Si–N bond cleavage in Si(CH3)2(NH2)-NHSiH3 (SiCN cluster model) by OH⁻ and N(CH3)4⁺ in aqueous solution, reactants plus 3 explicit H2O, preformed etchant complex conc. 1 M, associative mechanism by r²SCAN-D4/SMD//B3LYP-D4 (remark: this method missed its lab check) => Gibbs energy of the reactant complex relative to the separated reactants (25 °C) 19.6 kJ/mol, Gibbs energy of the first transition state relative to the separated reactants (Si-O forms, 25 °C) 65.8 kJ/mol, Gibbs energy of the intermediate relative to the separated reactants (adduct, 25 °C) 61.9 kJ/mol, Gibbs energy of the second transition state relative to the separated reactants (Si-N breaks and H transfer, 25 °C) 74.0 kJ/mol, Gibbs energy of the product complex relative to the separated reactants (25 °C) -28.7 kJ/mol
oxidation of the In–As bond in the InAs cluster model In(OH)2(H2O)-AsH2 by H2O2 in aqueous solution, no extra waters treated explicitly, 1 molar etchant, oxidation in multiple steps by ωB97M-V/SMD//B3LYP-D4 (remark: this method missed its lab check; includes the metal's uptake of water; the metal may hold too few waters) => Gibbs energy of the reactant complex relative to the separated reactants (25 °C) 3.5 kJ/mol, Gibbs energy of the first intermediate relative to the separated reactants (with the bond whole and no new group other than water on the metal after the oxidant has split, 25 °C) -227.3 kJ/mol, Gibbs energy of the second intermediate relative to the separated reactants (with the bond whole and no new group other than water on the metal after the oxidant has split, 25 °C) -252.0 kJ/mol, Gibbs energy of the third transition state relative to the separated reactants (In-O forms, 25 °C) -241.2 kJ/mol, Gibbs energy of the third intermediate relative to the separated reactants (with the bond whole and a new group other than water on the metal after the oxidant has split, 25 °C) -252.0 kJ/mol, Gibbs energy of the fourth transition state relative to the separated reactants (In-As breaks, 25 °C) -236.0 kJ/mol
aqueous cleavage of the Si-Si bond of Si(OH)3-SiH2CH3 (a cluster model of carbon-doped silicon) by water, microsolvated by 3 additional waters, in pure water, associative channel by LC-ωPBE-D3(BJ)/SMD//B3LYP-D4 (remark: this method missed its lab check) => Gibbs energy of the reactant complex relative to the separated reactants (25 °C) 14.6 kJ/mol, Gibbs energy of the first transition state relative to the separated reactants (Si-O forms and 3 H transfers, 25 °C) 109.6 kJ/mol, Gibbs energy of the intermediate relative to the separated reactants (adduct, 25 °C) 54.9 kJ/mol, Gibbs energy of the second transition state relative to the separated reactants (Si-Si breaks and 4 H transfers, 25 °C) 139.6 kJ/mol, Gibbs energy of the product complex relative to the separated reactants (25 °C) -92.2 kJ/mol
Ga–O bond cleavage in Ga(OH)F(H2O)-OGa(OH)2(H2O) (a cluster model of Ga2O3) by HF in aqueous solution, 3 extra explicit H2O, [etchant] = 1 M, incoming ligand coordinates to the metal first by r²SCAN-D4/SMD//B3LYP-D4 (remark: this method missed its lab check; includes the metal's uptake of water; the metal may hold too few waters; forms with a further bridge, which can be much lower, were left out) => Gibbs energy of the reactant complex relative to the separated reactants (25 °C) -40.7 kJ/mol, Gibbs energy of the first transition state relative to the separated reactants (Ga-F forms and H transfer, 25 °C) -6.5 kJ/mol, Gibbs energy of the product complex relative to the separated reactants (25 °C) -38.8 kJ/mol
Si–N bond-breaking reaction of Si(NH2)F2-NHSiH3 (a cluster representing silicon nitride) with F⁻ and NH4⁺ in water, reactants plus 3 explicit H2O, preformed etchant complex conc. 1 M, associative mechanism by LC-ωPBE-D3(BJ)/SMD//B3LYP-D4 (remark: this method missed its lab check) => Gibbs energy of the reactant complex relative to the separated reactants (25 °C) 25.6 kJ/mol, Gibbs energy of the first intermediate relative to the separated reactants (adduct, 25 °C) -2.6 kJ/mol, Gibbs energy of the second transition state relative to the separated reactants (H transfer, 25 °C) 7.6 kJ/mol, Gibbs energy of the second intermediate relative to the separated reactants (adduct, 25 °C) -10.6 kJ/mol, Gibbs energy of the third transition state relative to the separated reactants (Si-O forms and H transfer, 25 °C) 20.5 kJ/mol, Gibbs energy of the third intermediate relative to the separated reactants (adduct, 25 °C) -25.6 kJ/mol
Si–Ge bond cleavage in Si(OH)3-GeH3 (SiGe cluster model) by OH⁻ and N(CH3)4⁺ in aqueous solution, reactants plus 3 explicit H2O, preformed etchant complex conc. 1 M, associative mechanism by r²SCAN-D4/SMD//B3LYP-D4 (remark: this method missed its lab check) => Gibbs energy of the reactant complex relative to the separated reactants (25 °C) -29.6 kJ/mol, Gibbs energy of the first transition state relative to the separated reactants (Si-O forms, 25 °C) 30.3 kJ/mol, Gibbs energy of the first intermediate relative to the separated reactants (adduct, 25 °C) -0.1 kJ/mol, Gibbs energy of the second transition state relative to the separated reactants (Si-Ge breaks, 25 °C) 4.2 kJ/mol, Gibbs energy of the second intermediate relative to the separated reactants (with the bond broken and a new group on the center, 25 °C) -55.3 kJ/mol, Gibbs energy of the third transition state relative to the separated reactants (H transfer, 25 °C) -46.9 kJ/mol
the aqueous cleavage of the Sc-O bond of ScCl2(H2O)-OSc(OH)2(H2O) (a cluster model of Sc2O3) by HF2⁻, 3 further explicit waters, etchant at 1 mol/L, a path on which the metal first binds the new group by ωB97M-V/SMD//B3LYP-D4 (remark: this method missed its lab check; includes the metal's uptake of water; the metal may hold too few waters; forms with a further bridge, which can be much lower, were left out) => Gibbs energy of the reactant complex relative to the separated reactants (25 °C) -107.2 kJ/mol, Gibbs energy of the first transition state relative to the separated reactants (Sc-F forms, 25 °C) -79.0 kJ/mol, Gibbs energy of the first intermediate relative to the separated reactants (with the bond whole and a new group other than water on the metal, 25 °C) -149.5 kJ/mol, Gibbs energy of the second transition state relative to the separated reactants (Sc-F forms, 25 °C) -112.8 kJ/mol, Gibbs energy of the second intermediate relative to the separated reactants (with the bond whole and a new group other than water on the metal, 25 °C) -174.1 kJ/mol, Gibbs energy of the third transition state relative to the separated reactants (2 H transfers, 25 °C) -129.7 kJ/mol
the aqueous cleavage of the Sn-O bond of Sn(OH)F2-OSn(OH)3 (a cluster model of SnO2) by H3PO4, 3 further explicit waters, etchant at 1 mol/L, a path on which the metal first binds the new group by r²SCAN-D4/SMD//B3LYP-D4 (remark: this method missed its lab check; includes the metal's uptake of water; the metal may hold too few waters; forms with a further bridge, which can be much lower, were left out) => Gibbs energy of the reactant complex relative to the separated reactants (25 °C) -133.3 kJ/mol, Gibbs energy of the first transition state relative to the separated reactants (Sn-O forms, 25 °C) -118.3 kJ/mol, Gibbs energy of the intermediate relative to the separated reactants (with the bond whole and a new group other than water on the metal, 25 °C) -165.5 kJ/mol, Gibbs energy of the product complex relative to the separated reactants (25 °C) -152.2 kJ/mol
aqueous oxidation of the Si-Sb bond of SiH2(OH)-SbH2 (a cluster model of antimony-doped silicon) by ClO⁻, +3 explicit H2O, 1 M etchant, 1-step oxidation by ωB97M-V/C-PCM//B3LYP-D4 (remark: this method missed its lab check) => Gibbs energy of the reactant complex relative to the separated reactants (25 °C) 22.7 kJ/mol, Gibbs energy of the transition state relative to the separated reactants (Si-O forms, Sb-O forms, Si-Sb breaks and O-Cl breaks, 25 °C) 38.8 kJ/mol, Gibbs energy of the product complex relative to the separated reactants (25 °C) -397.1 kJ/mol
the aqueous cleavage of the Ge-O bond of Ge(OH)3-OGe(OH)3 (a cluster model of GeO2) by HF2⁻, 4 further explicit waters, etchant at 1 mol/L, associative path by LC-ωPBE-D3(BJ)/SMD//B3LYP-D4 (remark: this method missed its lab check) => Gibbs energy of the reactant complex relative to the separated reactants (25 °C) 7.5 kJ/mol, Gibbs energy of the first transition state relative to the separated reactants (Ge-F forms, 25 °C) 26.8 kJ/mol, Gibbs energy of the first intermediate relative to the separated reactants (adduct, 25 °C) 7.5 kJ/mol, Gibbs energy of the second intermediate relative to the separated reactants (adduct, 25 °C) 12.0 kJ/mol, Gibbs energy of the third transition state relative to the separated reactants (Ge-O breaks, 25 °C) 23.6 kJ/mol, Gibbs energy of the product complex relative to the separated reactants (25 °C) -14.2 kJ/mol
Si-N bond breaking by 2 HF (aqueous, Si3N4 cluster model Si(NHSiH3)2(NH2)-NHSiH3), reactants plus 3 explicit H2O, preformed etchant complex conc. 1 M, associative mechanism by r²SCAN-D4/SMD//B3LYP-D4 (remark: this method missed its lab check) => Gibbs energy of the reactant complex relative to the separated reactants (25 °C) -18.9 kJ/mol, Gibbs energy of the first transition state relative to the separated reactants (Si-F forms and H transfer, 25 °C) 11.2 kJ/mol, Gibbs energy of the first intermediate relative to the separated reactants (adduct, 25 °C) -47.0 kJ/mol, Gibbs energy of the second transition state relative to the separated reactants (2 H transfers, 25 °C) -41.4 kJ/mol, Gibbs energy of the second intermediate relative to the separated reactants (adduct, 25 °C) -50.5 kJ/mol, Gibbs energy of the third transition state relative to the separated reactants (Si-N breaks, 25 °C) -14.6 kJ/mol
aqueous cleavage of the Si-Si bond of SiH2-SiH2 in the ring SiH2(SiH2)4 (a cluster model of amorphous silicon) by water, direct mechanism in pure water, no adduct, 3 extra explicit H2O by r²SCAN-D4/SMD//B3LYP-D4 (remark: this method missed its lab check) => Gibbs energy of the reactant complex relative to the separated reactants (25 °C) 21.9 kJ/mol, Gibbs energy of the first transition state relative to the separated reactants (Si-O forms, Si-Si breaks and 2 H transfers, 25 °C) 109.1 kJ/mol, Gibbs energy of the intermediate relative to the separated reactants (with the bond broken and a new group on the center, 25 °C) 93.3 kJ/mol, Gibbs energy of the second transition state relative to the separated reactants (2 H transfers, 25 °C) 84.7 kJ/mol, Gibbs energy of the product complex relative to the separated reactants (25 °C) -47.7 kJ/mol
the aqueous cleavage of the Ge-O bond of Ge(OH)3-OSiH3 (a cluster model of SiGe's oxide) by F⁻, 6 further explicit waters, etchant at 1 mol/L, associative path by PBE0-D3(BJ)/SMD//B3LYP-D4 (remark: this method missed its lab check) => Gibbs energy of the reactant complex relative to the separated reactants (25 °C) -4.5 kJ/mol, Gibbs energy of the first transition state relative to the separated reactants (Ge-F forms, 25 °C) 29.0 kJ/mol, Gibbs energy of the intermediate relative to the separated reactants (adduct, 25 °C) 1.7 kJ/mol, Gibbs energy of the second transition state relative to the separated reactants (Ge-O breaks, 25 °C) 47.3 kJ/mol, Gibbs energy of the product complex relative to the separated reactants (25 °C) 16.3 kJ/mol
the aqueous cleavage of the Si-C bond of SiF3-CH2OH (a cluster model of a low-k film, as made or after a plasma) by OH⁻, 3 further explicit waters, etchant at 1 mol/L, associative path by ωB97M-V/C-PCM//B3LYP-D4 (remark: this method missed its lab check) => Gibbs energy of the reactant complex relative to the separated reactants (25 °C) 5.6 kJ/mol, Gibbs energy of the first transition state relative to the separated reactants (Si-O forms and H transfer, 25 °C) 12.7 kJ/mol, Gibbs energy of the intermediate relative to the separated reactants (adduct, 25 °C) -79.9 kJ/mol, Gibbs energy of the second transition state relative to the separated reactants (Si-O forms, Si-C breaks and H transfer, 25 °C) 57.2 kJ/mol, Gibbs energy of the product complex relative to the separated reactants (25 °C) -191.8 kJ/mol
the aqueous oxidation of the Zn-Se bond of Zn(OH)(H2O)2-SeH (a cluster model of ZnSe) by H2O2, 3 further explicit waters, etchant at 1 mol/L, multistep oxidation by ωB97M-V/C-PCM//B3LYP-D4 (remark: this method missed its lab check; includes the metal's uptake of water; the metal may hold too few waters) => Gibbs energy of the reactant complex relative to the separated reactants (25 °C) -19.0 kJ/mol, Gibbs energy of the first transition state relative to the separated reactants (Zn-O forms, 25 °C) 28.8 kJ/mol, Gibbs energy of the intermediate relative to the separated reactants (with the bond whole and a new group other than water on the metal, 25 °C) -17.4 kJ/mol, Gibbs energy of the product complex relative to the separated reactants (25 °C) -166.7 kJ/mol
the aqueous cleavage of the Si-C bond of Si(OH)3-CH3 (a cluster model of a low-k organosilicate) by acid hydrolysis with H3O⁺, 4 further explicit waters, etchant at 1 mol/L, dissociative path by DLPNO-CCSD(T)/CBS//B3LYP-D4 plus ωB97M-V/SMD solvation (remark: this method missed its lab check; probably too high, as the hydronium must stay beside the bond) => Gibbs energy of the reactant complex relative to the separated reactants (25 °C) 26.1 kJ/mol, Gibbs energy of the first intermediate relative to the separated reactants (with the bond broken and nothing in its place, 25 °C) 130.9 kJ/mol, Gibbs energy of the second intermediate relative to the separated reactants (with the bond broken and nothing in its place, 25 °C) 135.5 kJ/mol, Gibbs energy of the product complex relative to the separated reactants (25 °C) -62.9 kJ/mol